Compound, Space group, Functional, Result, measured
LaGeI, P-3m1, rev-vdW-DF2, density 5.79 g/cm3; ΔE vs. competing phases 12 meV/atom; D(EF) 0.42 per eV per atom, -
CoGa14AlO24, P1, r²SCAN, density 5.82 g/cm3; ΔE vs. competing phases 9 meV/atom; energy of cohesion 5.01 eV atom⁻¹, -
Ti7NbN8, "Fm-3m, No. 225", r²SCAN, density 5.81 g/cm3; ΔE vs. competing phases 27 meV/atom; energy of cohesion 6.69 eV atom⁻¹; D(EF) 0.40 per eV per atom, -
1T-PtS2, P-3m1, r²SCAN, density 7.03 g/cm3; ΔE vs. competing phases -86 meV/atom; energy of cohesion 4.31 eV atom⁻¹, "density 7.66 g/cm³ (hexagonal, powder), cohesive energy 4.25 eV per atom (heats of formation)"
Ca7MgPd8Te8O48, "P-3, No. 147", r2SCANh, density 5.39 g/cm3; ΔE vs. competing phases 7 meV/atom, -
TiAs2, "Pnnm, No. 58", GGA-PBEsol, density 6.57 g/cm3; ΔE vs. competing phases -56 meV/atom; D(EF) 0.21 per eV per atom, -
B1 LaSe, -, r2SCAN+rVV10, density 6.44 g/cm3; energy of cohesion 5.74 eV atom⁻¹; D(EF) 0.619 per eV per atom, "cohesive energy 1062 kJ/mol (extrapolated to 0 K from high temperature, Knudsen effusion mass spectrometry)"
SrBe3O4, P-62c, r2SCAN+rVV10, density 3.67 g/cm3; ΔE vs. competing phases -6 meV/atom; energy of cohesion 6.14 eV atom⁻¹, -
Ba8LaZr6TaO24, "Pm-3m, No. 221", r2SCAN0, density 6.46 g/cm3, -
ThGeTe, "I4/mmm, No. 139", r2SCAN+rVV10, density 8.81 g/cm3; ΔE vs. competing phases 8 meV/atom; energy of cohesion 5.42 eV atom⁻¹; D(EF) 0.19 per eV per atom, "ThGeTe (tetragonal): density 8.97 g/cm³ (powder, X-ray density)"
Fe2Co3Al, "P-3m1, No. 164", r²SCAN, density 7.68 g/cm3; ΔE vs. competing phases -1 meV/atom; energy of cohesion 4.85 eV atom⁻¹; D(EF) 0.15 per eV per atom, -
Zn2GeSe4, I-42m, r2SCAN+rVV10, density 5.14 g/cm3; ΔE vs. competing phases 5 meV/atom; energy of cohesion 3.20 eV atom⁻¹, -
Zr3N4, "C2/m, No. 12", r²SCAN, density 6.36 g/cm3; energy of cohesion 6.94 eV atom⁻¹, "Zr3N4 (cubic (c-Zr3N4), I-43d): density 7.15 g/cm³"
Sc3Bi2S, "P-3m1, No. 164", r²SCAN, density 6.84 g/cm3; ΔE vs. competing phases 90 meV/atom; energy of cohesion 4.45 eV atom⁻¹; D(EF) 0.37 per eV per atom, -
CaNi9Si2, "I41/amd, No. 141", r²SCAN, density 7.22 g/cm3; ΔE vs. competing phases -10 meV/atom; energy of cohesion 4.80 eV atom⁻¹; D(EF) 0.86 per eV per atom, -
Ru3Al2Ge4, "Cmcm, No. 63", r²SCAN, density 7.91 g/cm3; ΔE vs. competing phases 110 meV/atom; energy of cohesion 4.95 eV atom⁻¹; D(EF) 0.36 per eV per atom, -
BaAg3Te3, P63/m, r²SCAN, density 5.82 g/cm3; ΔE vs. competing phases 75 meV/atom; energy of cohesion 3.11 eV atom⁻¹; D(EF) 0.54 per eV per atom, -
Sc4Co3Cu, "P4/mmm, No. 123", r²SCAN, density 5.47 g/cm3; ΔE vs. competing phases -1 meV/atom; energy of cohesion 4.57 eV atom⁻¹; D(EF) 0.46 per eV per atom, -
AuV2Se4, "Cm, No. 8", r2SCAN+rVV10, density 7.34 g/cm3; ΔE vs. competing phases 126 meV/atom; energy of cohesion 4.13 eV atom⁻¹; D(EF) 0.27 per eV per atom, -
La5RuTe4, I4/m, r2SCAN+rVV10, density 6.58 g/cm3; ΔE vs. competing phases 15 meV/atom; energy of cohesion 5.30 eV atom⁻¹; D(EF) 0.86 per eV per atom, -
Bi15PtV16O64, I-4m2, r²SCAN, density 6.32 g/cm3; ΔE vs. competing phases 33 meV/atom; energy of cohesion 5.14 eV atom⁻¹, -
beta-TaON, "P21/c, No. 14", r²SCAN, density 10.95 g/cm3; energy of cohesion 7.37 eV atom⁻¹, -
FeIr7, "Fm-3m, No. 225", r²SCAN, density 20.73 g/cm3; ΔE vs. competing phases -18 meV/atom; energy of cohesion 6.89 eV atom⁻¹; D(EF) 0.73 per eV per atom, -
Ca7NiSc16Se32, "C2/m, No. 12", r²SCAN, density 4.25 g/cm3; ΔE vs. competing phases 31 meV/atom; energy of cohesion 4.91 eV atom⁻¹, -